Simulation summary

We ran MACE-MPA-0 (machine-learned potential) on orthorhombic Li8SnSiO8 (#38) and found that its V/N is 10 A^3/atom.
When rhombohedral Mg4Au3Sn (#166) is calculated with SevenNet-l3i5 (machine-learned potential), the V/N is 19 A^3/atom.
When tetragonal Sc2MnFeIr2Al2 (#115) is calculated with rVV10, the second-order elastic constant C13 is 106.2 GPa, the second-order elastic constant C33 is 203.2 GPa, the second-order elastic constant C44 is 94.17 GPa, the maximum site-projected spin moment is 3.043 μB, the spin-orbit-induced magnetic anisotropy energy (positive for an easy axis) is 0.046 meV per atom and the magnetocrystalline anisotropy constant K (K > 0 for an easy axis) is 0.488 MJ/m³.
When Ti4NbCo5 (P4/mmm) (-0.8% biaxial strain in the (100) plane) is calculated with DFT (PBEsol), the cell parameter along the c axis is 15.33 Å, the crystal density is 7.572 g/cm3, the avg. NN distance rNN is 2.513 Å, the smallest first-neighbour distance of titanium is 2.446 Å, the longest Ti bond length in the first coordination shell is 2.537 Å and the strain perpendicular to the (100) plane is 1.116 %.